Calculated properties

* YScCO in R-3m: SevenNet-0 (machine-learned potential) formation energy -1.86 eV per atom
* AsSe2 in P-3m1: AM05 (remark: doubtful) mean Fermi velocity 7.293 10⁵ m/s
* 1T-PtSe2 in P-3m1, +1.12% shear strain between [1-100] and [11-20]: DFT-LDA density of states within about 0.2 eV of the Fermi level 0.281 states/eV per atom, mean Fermi velocity 4.499 10⁵ m/s, energy relative to the unstrained cell 0.470 meV/atom, shear stress 0.677 GPa
* AuNCO in R-3, with the lattice vectors of AgNCO: rev-vdW-DF2 electron effective mass 1.25 electron masses
* C18H12P4 in P-1, under 1 GPa pressure: rev-vdW-DF2 electron effective mass 0.97 electron masses
* calcium nitride Ca3N2 in P63/mmc: PET-OMat-S+D3(BJ) (machine-learned potential) volume 18.7 Å³ per atom
* gallium tantalum niobium oxide Ga4TaNb3O16 in C2, -2.4% [001] uniaxial strain: DFT (PBEsol) energy relative to the unstrained cell 5.235 meV/atom, uniaxial stress, positive in tension -6.283 GPa
* calcium manganese oxide Ca2MnO4 in I4/mmm: DFT-LDA (remark: not the ground state; doubtful: it includes the strain energy of another functional's geometry) formation energy -2.86 eV per atom
* magnesium mercury zinc sulfide Mg2Hg2ZnS5 in R3m: DFT (r2SCAN) computed band gap 0.90 eV
* CsCl-type RhIn, +1.5% (001) biaxial strain: PET-OMAD-S (machine-learned potential) energy relative to the unstrained cell 2.048 meV/atom, mean in-plane stress, positive in tension 1.687 GPa
* NpSn3 in P4/mmm, +1% biaxial strain in the (100) plane: DFT (PBEsol) density of states within about 0.4 eV of the Fermi level 1.782 states/eV per atom, largest spin moment on one atom 3.679 μB, energy relative to the unstrained cell 1.474 meV/atom, mean in-plane stress, positive in tension 1.060 GPa; vs observed: unstrained NpSn3 (AuCu3 type, Pm-3m): ordered moment 0.29 μB (for Np, from Mössbauer effect, not neutrons)
* Ru4NiAl5 intermetallic in C2/m: r²SCAN+rVV10 density of states within about 0.2 eV of the Fermi level 0.435 states/eV per atom
* In2GeS5 in P1: PET-MAD-S 1.6 (machine-learned potential) volume 28.3 Å³ per atom
* villiaumite (NaF), +0.8% (001) biaxial strain: HSE06@PBE computed band gap 8.43 eV; vs observed: unstrained NaF (Fm-3m): band gap 11.9 eV
* Ti2MnRh2CoAl2 in P-4m2: DFT (PBEsol) lattice constant a 4.178 Å, lattice constant c 5.929 Å, density 7.532 g/cm³, mean distance to the nearest neighbour 2.550 Å
* Pb2Li2STeF2 in P4mm: DFT-LDA computed band gap 0.74 eV